First-principles data

r2SCAN, harmonic gives IrTbGe (space group Pnma, orthorhombic) (element: Ge) a one-dimensional root-mean-square displacement of germanium at 298 K from r2SCAN of 0.074 Å.